r2SCAN meta-GGA predicts that LiDyGe (P-62m) has a mean atoms-in-molecules (AIM) charge on Li of 0.84 e, a mean atoms-in-molecules (AIM) charge on Dy of 1.48 e and a mean atoms-in-molecules (AIM) charge on Ge of -2.32 e.
r2SCAN meta-GGA predicts that CaBiF5 (P2_1/c, monoclinic) has a mean atoms-in-molecules (AIM) charge on Ca of 1.71 e, a mean atoms-in-molecules (AIM) charge on Bi of 2.26 e and a mean atoms-in-molecules (AIM) charge on F of -0.79 e.
r2SCAN meta-GGA gives SrCu2P2 (I4/mmm, tetragonal) a mean atoms-in-molecules (AIM) charge on Sr of 1.39 e, a mean atoms-in-molecules (AIM) charge on Cu of 0.18 e and a mean atoms-in-molecules (AIM) charge on P of -0.88 e.
r²SCAN+rVV10 predicts that K3Ce3MgSe8 (R-3m) has a mean atoms-in-molecules (AIM) charge on K of 0.81 e, a mean atoms-in-molecules (AIM) charge on Ce of 1.86 e, a mean atoms-in-molecules (AIM) charge on Mg of 1.69 e and a mean atoms-in-molecules (AIM) charge on Se of -1.21 e.
r2SCAN meta-GGA gives Ca2Au3Al (Cm) a mean atoms-in-molecules (AIM) charge on Ca of 1.43 e, a mean atoms-in-molecules (AIM) charge on Au of -1.43 e and a mean atoms-in-molecules (AIM) charge on Al of 1.43 e.
r2SCAN meta-GGA gives MnPd2Au6 (C2/m, monoclinic) a mean atoms-in-molecules (AIM) charge on Mn of 1.08 e, a mean atoms-in-molecules (AIM) charge on Pd of -0.06 e and a mean atoms-in-molecules (AIM) charge on Au of -0.16 e.
r²SCAN+rVV10 predicts that Zr4AsTe5 (C2/m, monoclinic) has a mean atoms-in-molecules (AIM) charge on Zr of 1.66 e, a mean atoms-in-molecules (AIM) charge on As of -1.87 e and a mean atoms-in-molecules (AIM) charge on Te of -0.95 e.
r2SCAN meta-GGA predicts that HfTa2Ir9 (P4/mmm, tetragonal) has a mean atoms-in-molecules (AIM) charge on Hf of 1.91 e, a mean atoms-in-molecules (AIM) charge on Ta of 1.80 e and a mean atoms-in-molecules (AIM) charge on Ir of -0.61 e.
r2SCAN meta-GGA gives MgAuAl2 (Cmcm, orthorhombic) a mean atoms-in-molecules (AIM) charge on Mg of 1.60 e, a mean atoms-in-molecules (AIM) charge on Au of -3.73 e and a mean atoms-in-molecules (AIM) charge on Al of 1.07 e.
r2SCAN meta-GGA gives Ba2Pd3CuSb4 (P-4m2, tetragonal) a mean atoms-in-molecules (AIM) charge on Ba of 1.29 e, a mean atoms-in-molecules (AIM) charge on Pd of -0.63 e, a mean atoms-in-molecules (AIM) charge on Cu of -0.04 e and a mean atoms-in-molecules (AIM) charge on Sb of -0.17 e.
r²SCAN+rVV10 predicts that GaTeI7 (Pc, monoclinic) has a mean atoms-in-molecules (AIM) charge on Ga of 1.04 e, a mean atoms-in-molecules (AIM) charge on Te of 0.80 e and a mean atoms-in-molecules (AIM) charge on I of -0.26 e.
r2SCAN meta-GGA predicts that La7Pt2Ge2 (Imm2) has a mean atoms-in-molecules (AIM) charge on La of 1.13 e, a mean atoms-in-molecules (AIM) charge on Pt of -2.03 e and a mean atoms-in-molecules (AIM) charge on Ge of -1.91 e.
r2SCAN meta-GGA gives Nb2Ir2InSb (I-42d) a mean atoms-in-molecules (AIM) charge on Nb of 1.40 e, a mean atoms-in-molecules (AIM) charge on Ir of -1.68 e, a mean atoms-in-molecules (AIM) charge on In of 0.35 e and a mean atoms-in-molecules (AIM) charge on Sb of 0.21 e.
r2SCAN meta-GGA predicts that Au4SnGe2 (C2/m, monoclinic) has a mean atoms-in-molecules (AIM) charge on Au of -0.47 e, a mean atoms-in-molecules (AIM) charge on Sn of 0.78 e and a mean atoms-in-molecules (AIM) charge on Ge of 0.54 e.
r2SCAN meta-GGA predicts that Cs2TlYF6 (Fm-3m, cubic) has a mean atoms-in-molecules (AIM) charge on Cs of 0.92 e, a mean atoms-in-molecules (AIM) charge on Tl of 0.88 e, a mean atoms-in-molecules (AIM) charge on Y of 2.35 e and a mean atoms-in-molecules (AIM) charge on F of -0.85 e.
r²SCAN+rVV10 predicts that C22H24N2O6 (P-1, triclinic) has a mean atoms-in-molecules (AIM) charge on C of 0.37 e, a mean atoms-in-molecules (AIM) charge on H of 0.06 e, a mean atoms-in-molecules (AIM) charge on O of -1.19 e and a mean atoms-in-molecules (AIM) charge on N of -1.26 e.
r2SCAN meta-GGA predicts that Mg2Co3 (C2/m, monoclinic) has a mean atoms-in-molecules (AIM) charge on Mg of 1.50 e and a mean atoms-in-molecules (AIM) charge on Co of -0.99 e.
r²SCAN+rVV10 predicts that C8H6ClNO4 (P-1, triclinic) has a mean atoms-in-molecules (AIM) charge on C of 0.31 e, a mean atoms-in-molecules (AIM) charge on H of 0.10 e, a mean atoms-in-molecules (AIM) charge on O of -0.83 e, a mean atoms-in-molecules (AIM) charge on N of 0.40 e and a mean atoms-in-molecules (AIM) charge on Cl of -0.17 e.
r2SCAN meta-GGA gives ScRh3B4 (P63/m) a mean atoms-in-molecules (AIM) charge on Sc of 1.67 e, a mean atoms-in-molecules (AIM) charge on Rh of -0.38 e and a mean atoms-in-molecules (AIM) charge on B of -0.13 e.
r2SCAN meta-GGA gives Ag2Ga3 (C2/c) a mean atoms-in-molecules (AIM) charge on Ag of -0.25 e and a mean atoms-in-molecules (AIM) charge on Ga of 0.17 e.
r2SCAN meta-GGA gives Bi7Cu4S12 (C2/m, monoclinic) a mean atoms-in-molecules (AIM) charge on Bi of 1.25 e, a mean atoms-in-molecules (AIM) charge on Cu of 0.52 e and a mean atoms-in-molecules (AIM) charge on S of -0.90 e.
r2SCAN meta-GGA predicts that Y2PdSn2 (C2/m, monoclinic) has a mean atoms-in-molecules (AIM) charge on Y of 1.61 e, a mean atoms-in-molecules (AIM) charge on Pd of -1.23 e and a mean atoms-in-molecules (AIM) charge on Sn of -1.00 e.
r²SCAN+rVV10 predicts that Tl2Sr2USe6 (C2/m, monoclinic) has a mean atoms-in-molecules (AIM) charge on Tl of 0.57 e, a mean atoms-in-molecules (AIM) charge on Sr of 1.50 e, a mean atoms-in-molecules (AIM) charge on U of 1.99 e and a mean atoms-in-molecules (AIM) charge on Se of -1.02 e.
r2SCAN meta-GGA gives Cs2NaRh3F12 (R-3m, rhombohedral) a mean atoms-in-molecules (AIM) charge on Cs of 0.95 e, a mean atoms-in-molecules (AIM) charge on Na of 0.90 e, a mean atoms-in-molecules (AIM) charge on Rh of 1.69 e and a mean atoms-in-molecules (AIM) charge on F of -0.66 e.
r2SCAN meta-GGA predicts that K2CrO3(SO4) (P2_1/c, monoclinic) has a mean atoms-in-molecules (AIM) charge on K of 0.90 e, a mean atoms-in-molecules (AIM) charge on Cr of 2.18 e, a mean atoms-in-molecules (AIM) charge on S of 4.02 e and a mean atoms-in-molecules (AIM) charge on O of -1.14 e.
r2SCAN meta-GGA predicts that Sc3Rh2Al (P4/mmm, tetragonal) has a mean atoms-in-molecules (AIM) charge on Sc of 1.51 e, a mean atoms-in-molecules (AIM) charge on Rh of -1.73 e and a mean atoms-in-molecules (AIM) charge on Al of -1.06 e.
r2SCAN meta-GGA predicts that Ba6(Te2O6)(TeO3)2Cl4 (C2/m, monoclinic) has a mean atoms-in-molecules (AIM) charge on Ba of 1.64 e, a mean atoms-in-molecules (AIM) charge on Te of 2.25 e, a mean atoms-in-molecules (AIM) charge on Cl of -0.83 e and a mean atoms-in-molecules (AIM) charge on O of -1.29 e.
r2SCAN meta-GGA gives Nd2Mo4O15 (P-1, triclinic) a mean atoms-in-molecules (AIM) charge on Nd of 2.36 e, a mean atoms-in-molecules (AIM) charge on Mo of 2.77 e and a mean atoms-in-molecules (AIM) charge on O of -1.05 e.
r²SCAN+rVV10 gives K3TbY2S6 (C2/m, monoclinic) a mean atoms-in-molecules (AIM) charge on K of 0.80 e, a mean atoms-in-molecules (AIM) charge on Tb of 1.96 e, a mean atoms-in-molecules (AIM) charge on Y of 2.04 e and a mean atoms-in-molecules (AIM) charge on S of -1.41 e.
r2SCAN meta-GGA predicts that Sr3PtAl3Ge2 (P-62m, hexagonal) has a mean atoms-in-molecules (AIM) charge on Sr of 1.30 e, a mean atoms-in-molecules (AIM) charge on Pt of -3.03 e, a mean atoms-in-molecules (AIM) charge on Al of 0.85 e and a mean atoms-in-molecules (AIM) charge on Ge of -1.72 e.
r2SCAN meta-GGA predicts that RbPdH2 (Cmcm, orthorhombic) has a mean atoms-in-molecules (AIM) charge on Rb of 0.78 e, a mean atoms-in-molecules (AIM) charge on Pd of -0.17 e and a mean atoms-in-molecules (AIM) charge on H of -0.31 e.
r²SCAN+U predicts that orthorhombic CuGeO3 has a mean atoms-in-molecules (AIM) charge on Cu of 1.27 e, a mean atoms-in-molecules (AIM) charge on Ge of 2.47 e and a mean atoms-in-molecules (AIM) charge on O of -1.25 e.